First-principles data

Compound; Case; Functional; Remark; Etch product desorption energy [eV]
fluorinated m-ZrO₂(-111), F areal density 18.0 × 10¹⁴ cm⁻²; "reaction Zr(NMe2)* + 3 F* → Zr vacancy + ZrF3(NMe2)(g) at a top Zr atom (originally bonded to 6 F; already out on the surface, 6.4 Å from its lattice site), 1.33 nm² supercell with the surface rebuilt"; HSE06-D3(BJ)//r²SCAN+rVV10; "not checked against measurements; includes a rearrangement of the surface; the surface has many rebuilt forms, and lower ones may exist; the surface is metastable, as it has a lower form"; 2.81